Calculated properties

crystal  functional  remark  decadic logarithm of the forward rate coefficient in s⁻¹ at 200 °C  decadic logarithm of the forward rate coefficient in s⁻¹ at 300 °C  decadic logarithm of the forward rate coefficient in s⁻¹ at 400 °C  log10 of the reverse rate coefficient in s⁻¹ per surface site at 300 °C, for unit coverages of the reacting species  log10 of the fraction of gas-phase collisions with the surface that lead to reaction at 300 °C
the reaction CH3CHNH* → CH3CNH* + H* on Rh(111)  harmonic transition-state theory on rev-vdW-DF2  this method missed its lab check on barriers  10.3  10.9  11.2  6.1  0.0